r2SCAN+rVV10 run on P21/c HfO2 with 6.25% of the cations replaced by Si, polar-phase (001) in-plane lattice, ε_∥ = -1%, this phase in its lowest-energy epitaxial orientation, single quasirandom Hf30Si2O64 supercell (remark: the monoclinic phase is strongly distorted) finished: Si effective coordination number = 4.7, average first-shell bond length of Si = 1.739 angstrom, Hf effective coordination number = 6.5, average first-shell bond length of Hf = 2.113 angstrom, O effective coordination number = 3.1, average first-shell bond length of O = 2.071 angstrom